DFT results

Q: What does HSE06 hybrid DFT give for hexagonal-diamond Ge in P63/mmc (+3% shear strain between [1-100] and [0001]) (remark: doubtful: the step to a band edge, which was taken from another method's bands, may not hold here)?
A: The theoretical band gap E_g is 0.00 eV.

Q: What does GW (G₀W₀@PBEsol) give for Ga3AlN4 in P3m1 (uniaxial [0001] strain of +0.8%)?
A: The theoretical band gap E_g is 3.53 eV.
Measurements on Al0.25Ga0.75N (alloy) find an optical gap of 4.2 eV (film, nanostructure, 10 K, approximate absorption edge, waveguide layer in GaN quantum dot heterostructure, photoluminescence excitation).

Task: estimate the mBJ result for CaCdCo4O8 in F-43m ((001) plane strained biaxially by -2%) (remark: doubtful).
Answer: theoretical band gap E_g 0.20 eV

Task: estimate the HSE06 hybrid DFT result for cuprite-type Ag2O.
Answer: theoretical band gap E_g 1.22 eV
Experimentally, it has a band gap of 1.46 eV.